Computed values

amorphous In-Ga-Zn oxide (In:Ga:Zn = 1:2:1), O atom (of a hydroxyl; neighbours Zn at 2.03 Å (which has 4 O), In at 2.14 Å (6 O), In at 2.44 Å (6 O); H at 0.973 Å; 0.97 Å from the defect) at interstitial H (charge +1; as a hydroxyl; nearest metals Zn at 2.4 Å, In at 2.6 Å, In at 2.6 Å, Ga at 2.9 Å and Ga at 3.0 Å) by LAK ΔSCF on r²SCAN geometries (remark: a learned potential made the glass; without the cell's charged background, about 0.2 eV higher per unit of positive charge) -> ΔBE(O 1s) relative to the O mean in the defect-free film 1.13 eV
α-cristobalite SiO2(101) with OSiMe3 and OH coverages of 2.4 and 2.4 nm⁻², O atom (in C2H4O2; bonded to C, and to Si of the surface; accepting an H bond from O) of reacted acetic acid (turned into C3H7O2 (with CH3 from the slab, on Si)), coverage 0.61 per nm² by r²SCAN ΔSCF on r²SCAN+rVV10 geometries (remark: not checked against measurements; one of several forms of this termination; other products may be lower) -> O 1s core-electron binding energy shift (ΔCEBE) relative to O bound to C in an isolated AcOH molecule -1.31 eV, initial-state contribution to the O 1s core-level shift relative to O bonded to C in gas-phase AcOH 0.17 eV, screening term in ΔE_B(O 1s) relative to C-bound O in AcOH(g) -1.48 eV